Calculated properties

r2SCAN run on Sc3Ru2Ga (P4/mmm, tetragonal), (110)-oriented surface, 9.1 Å film finished: electronic DOS in a window of about ±0.2 eV centered on the Fermi energy = 0.740 states/eV per atom
r2SCAN run on Fe2NiGa (I4/mmm) (remark: doubtful: it includes the strain energy of another functional's geometry) finished: ΔEf = -0.1 eV/atom
PET-OMat-S (machine-learned potential) run on MgTi2Sn (P4/mmm, tetragonal), V(Mg)⁰, 32-atom cell, from the pure elements finished: ΔEf = 1.3 eV
r2SCAN run on Cd3Zn13Au2Se12Te6 (P1, triclinic), close pair (remark: doubtful: the reference from which the result counts may be unsound) finished: energy of the pair relative to the two isolated defects = -0.858 eV
HSE06 run on BaNb2O6 (C2/m, monoclinic), (110)-oriented surface, 10.8 Å film finished: average nearest-neighbor distance = 1.931 Å, slab thickness between the outermost nuclei = 9.726 Å, minimum distance between any two atoms = 1.769 Å
r²SCAN+D4 run on γ-brass Cu9Al4, V(Al)⁰ (11-fold site), 52-atom cell, Al-rich (remark: doubtful) finished: ΔEf = 2.4 eV
HSE06 run on TaMo5 (P-3m1, trigonal), (10-10)-oriented surface, 15.5 Å film finished: electron work function = 4.0 eV
DD-r²SCANH run on delafossite CuAlO2 (R-3m, rhombohedral), Ta(Cu), 6.25% Ta (remark: doubtful: the step to a band edge, which was taken from another method's bands, may not hold here) finished: calculated max. energy gap near EF = 1.538 eV, calculated occupied-unoccupied gap = 1.538 eV
PET-MAD-S 1.6 (machine-learned potential) run on CaMg3CuSe5 (Imm2, orthorhombic) (remark: doubtful: the cell and its end members may not have kept one structure) finished: mixing energy relative to Mg4CuSe5 and Ca4CuSe5 in the Immm structure = 11.38 meV per atom
r2SCAN run on AgInHfS4 (Imma) finished: a = 7.491 Å, lattice constant b = 7.606 Å, lattice parameter c = 11.05 Å
HISS run on NaYTl2Cl6 (R-3), (11-20) surface, 3.8 Å film finished: E_vac − E_CBM = 2.9 eV
TASK run on Pt3AgGa2 (P4/mmm), (110) surface, 4.0 Å film finished: calculated band gap = 0.0 eV
PBEsol run on MgAgAs-type ErNiSb, (110)-oriented surface, 4.4 Å film finished: magnetic moment = 0.9 μ_B/atom
PBEsol run on In8Al (I4/mmm, tetragonal), (100)-oriented surface, 20.3 Å film finished: electron work function = 3.9 eV
HSE12s run on WMoS4 (Cm, monoclinic), sheet, 1 layer finished: E_vac − E_CBM = 4.1 eV
PBEsol run on ZrMnPt2 (I4/mmm, tetragonal), Ag(Pt), 1 in 16 finished: substitution energy = 1.6 eV
r2SCAN run on Nb2TiC3 (C2/m, monoclinic), (010)-oriented surface, 14.0 Å film finished: electron work function = 3.7 eV
HSE06 run on Ga6N3P2As (Pm), neutral N vacancy (site 1 of 3), 24-atom cell finished: electronic DOS in a window of about ±0.4 eV centered on the Fermi energy = 0.085 states/eV per atom
r2SCAN run on Li2SiTeO6 (R3, rhombohedral), Ta(Te), 1 in 7 finished: net μ_spin per cell = 1 μB, largest local magnetic moment (spin contribution) = 0.134 μB
r2SCAN run on GaAl4As2Sb3 (I-4m2, tetragonal), Cd(Ga), 1 in 5 finished: substitution energy = 0.8 eV
r²SCAN+rVV10 run on Mg2CuNiGe2 (Ibam, orthorhombic), (010)-oriented surface, 6.2 Å film finished: electron work function = 3.7 eV
HSE06 run on TaCuGe (Pnma, orthorhombic), (001)-oriented surface, 14.7 Å film finished: electronic DOS in a window of about ±0.2 eV centered on the Fermi energy = 0.296 states/eV per atom
OFR2 run on V5RuGe2 (P-4m2, tetragonal), Pd(Ru), 1 in 4 finished: electronic DOS in a window of about ±0.4 eV centered on the Fermi energy = 0.660 states/eV per atom
r2SCAN run on Ti3Cr2C2N3 (R-3m, rhombohedral), V(Cr)⁰, 40-atom cell, from the pure elements finished: ΔEf = 3.5 eV